Computed values

| Crystal | Symmetry | System | Theory | Absorption coefficient at 248 nm on HSE06's bands [per μm] | Electronic permittivity by independent particles on HSE06's bands |
|---|---|---|---|---|---|
| PdO2 | Pbcn, no. 60 | wavelength: 248 | HSE06 with independent particles | 134.72 | 8.74 |
| AgBiS2 | P3121 | wavelength: 248 | HSE06 with independent particles | 134.46 | 10.38 |
| PtGaIrSiS2 | P21, no. 4 | wavelength: 248 | HSE06 with independent particles | 108.48 | 12.11 |